Computed values

Within r²SCAN, Sc<sub>4</sub>Pd<sub>2</sub>AuZn (R-3m) is found to have a shear modulus of 37.3 GPa, a Young's modulus of 100 GPa, a Poisson ratio of 0.35, a density of 7.38 g/cm³, a hydrostatic bulk modulus of 108 GPa and a universal anisotropy index of 0.29.

Within r²SCAN, TiPt9Cu2 (P4/mmm) is found to have a shear modulus of 83.4 GPa, a Young's modulus of 225 GPa, a Poisson ratio of 0.35, a density of 18.3 g/cm³, a hydrostatic bulk modulus of 247 GPa and a universal anisotropy index of 0.32.

La<sub>2</sub>Mg<sub>4</sub>PdAu (Amm2) was studied in r²SCAN, where its shear modulus equals 26.4 GPa, its Young's modulus equals 68.3 GPa, its Poisson ratio equals 0.30, its density equals 5.80 g/cm³, its hydrostatic bulk modulus equals 55.5 GPa and its universal anisotropy index equals 0.99.

MgInCr<sub>4</sub>Se<sub>8</sub> (F-43m) was studied in r²SCAN, where its shear modulus equals 23.8 GPa, its Young's modulus equals 63.7 GPa, its Poisson ratio equals 0.34, its density equals 5.13 g/cm³, its hydrostatic bulk modulus equals 65.6 GPa and its universal anisotropy index equals 1.3.